{"compound": "GaN", "system": "complex formed by a B-for-Ga substitution and a Sn-for-Ga substitution, charge +1, C1 symmetry, local vibrational mode: the 3rd highest of 7", "method": "r²SCAN", "remark": "may lie within the host's longitudinal optical band", "KE(defect B)/KE(mode)": 0.28, "fraction of the mode's kinetic energy on one N atom 1.63 Å from the defect B atom": 0.13, "fraction of the mode's kinetic energy on one N atom 1.67 Å from the defect B atom": 0.11, "fraction of the mode's kinetic energy on one N atom 1.65 Å from the defect B atom": 0.09, "fraction of the mode's kinetic energy on one N atom 1.70 Å from the defect B atom": 0.03, "polar angle θ of the displacement relative to c (defect B) [degrees]": 64}
{"compound": "GaAs", "system": "complex formed by a Mg-for-Ga substitution and a Si-for-Ga substitution, charge 0, Cs symmetry, local vibrational mode: the 4th highest of 6", "method": "r²SCAN", "KE(defect Mg)/KE(mode)": 0.76, "fractional contribution to the mode's kinetic energy from the larger contributor of 2 arsenic atoms 2.52 Å from the defect's magnesium": 0.12, "kinetic energy distribution (KED) fraction for the more weakly contributing of 2 As atoms located 2.52 Å from the defect Mg": 0.11, "angle of the mode eigenvector to a ⟨110⟩ axis at the defect's magnesium atom [degrees]": 0}
{"compound": "A-type La2O3", "system": "complex formed by an Al-for-La substitution and an Y-for-La substitution, charge 0, C1 but nearly Cs symmetry, local vibrational mode: the 2nd highest of 4, mostly of atoms other than the defect's Al", "method": "r²SCAN", "fractional contribution to the mode's kinetic energy from the larger contributor of 2 oxygen atoms 1.80 Å from the defect's aluminum": 0.56, "fraction of the mode's kinetic energy on one O atom 1.78 Å from the defect Al atom": 0.16, "KE(defect Al)/KE(mode)": 0.10, "kinetic energy distribution (KED) fraction for the more weakly contributing of 2 O atoms located 1.80 Å from the defect Al": 0.08, "fraction of the mode's kinetic energy on one O atom 1.81 Å from the defect Al atom": 0.07}
{"compound": "InP", "system": "complex formed by an O-for-P substitution and P on the In site, charge +1, C3v symmetry, local vibrational mode: the 4th highest of 7 found about its light atoms, mostly of atoms other than the defect's O and P, in a phonon gap", "method": "r²SCAN", "remark": "further local modes may be missing", "weight in the mode's kinetic energy distribution (KED) of a single P at 2.27 Å from the defect P, highest of 3 such atoms": 0.30, "fraction of the mode's kinetic energy on one P atom 2.27 Å from the defect P (2nd largest among 3 such atoms)": 0.28, "proportion of the mode's vibrational kinetic energy localized on one P neighbor 2.27 Å from the P of the defect (3rd highest of 3 such neighbors)": 0.28}